Simulation summary

PET-OMat-S (machine-learned potential) gives Cd2HgS2Te (space group P3m1) a Hill shear modulus of 13.87 GPa, a Young's modulus E in the Hill approximation of 37.63 GPa, a single-crystal elastic constant C11 of 65.03 GPa, a single-crystal elastic constant C12 of 32.04 GPa, a single-crystal elastic constant C13 of 30.94 GPa and a single-crystal elastic constant C33 of 76.57 GPa. PET-OMAD-S (machine-learned potential) predicts that CdIn2SiAs3P (space group Cm) has a Hill shear modulus of 29.03 GPa, a Young's modulus E in the Hill approximation of 75.39 GPa, a frequency of the highest optical mode at Γ in the computed cell of 430.8 cm-1, an enthalpy of mixing ΔH_mix from the I-42m end members CdIn2SiAs4 and CdIn2SiP4 of 1.905 meV per atom, an isotropic Poisson ratio (VRH) of 0.298 and a polycrystalline longitudinal sound velocity of 4.428 km/s. PBEsol gives monoclinic TeSe (space group No. 5) a Hill shear modulus of 20.20 GPa, a Young's modulus E in the Hill approximation of 50.17 GPa, a frequency of the highest optical mode at Γ in the computed cell of 176.9 cm-1, an isotropic Poisson ratio (VRH) of 0.242, a polycrystalline longitudinal sound velocity of 3.108 km/s and a transverse sound velocity v_t of the polycrystalline aggregate of 1.814 km/s. PET-OMAD-S (machine-learned potential) gives Cs3NaW2O8 (space group P-3m1) a Hill shear modulus of 11.87 GPa, a Young's modulus E in the Hill approximation of 30.68 GPa, a single-crystal elastic constant C11 of 41.73 GPa, a single-crystal elastic constant C12 of 19.67 GPa, a single-crystal elastic constant C13 of 7.75 GPa and a single-crystal elastic constant C33 of 68.81 GPa. PET-OMAD-S (machine-learned potential) predicts that orthorhombic Sc2InAlN4 (space group No. 65) has a Hill shear modulus of 132.6 GPa, a Young's modulus E in the Hill approximation of 326.5 GPa, an isotropic Poisson ratio (VRH) of 0.231, a polycrystalline longitudinal sound velocity of 8.295 km/s, a transverse sound velocity v_t of the polycrystalline aggregate of 4.904 km/s and an elastic Debye temperature θ_D of 731.0 K. PET-OMAD-S (machine-learned potential) predicts that cubic MgCu2Zn (space group No. 225) has a Hill shear modulus of 30.76 GPa, a Young's modulus E in the Hill approximation of 83.14 GPa, a single-crystal elastic constant C11 of 102.8 GPa, a single-crystal elastic constant C12 of 88.26 GPa, a single-crystal elastic constant C44 of 71.32 GPa and an isotropic Poisson ratio (VRH) of 0.351. SevenNet-l3i5 (machine-learned potential) gives GaAl3BP5 (space group R3m) a Hill shear modulus of 33.45 GPa, a Young's modulus E in the Hill approximation of 88.00 GPa, a single-crystal elastic constant C11 of 111.4 GPa, a single-crystal elastic constant C12 of 66.22 GPa, a single-crystal elastic constant C13 of 44.55 GPa and a single-crystal elastic constant C33 of 190.7 GPa. PET-OMAD-S+D3(BJ) (machine-learned potential) gives half-Heusler TiIrSb (space group F-43m) a Hill shear modulus of 41.80 GPa, a Young's modulus E in the Hill approximation of 114.3 GPa, a single-crystal elastic constant C11 of 191.0 GPa, a single-crystal elastic constant C12 of 120.6 GPa, a single-crystal elastic constant C44 of 46.89 GPa and an isotropic Poisson ratio (VRH) of 0.368.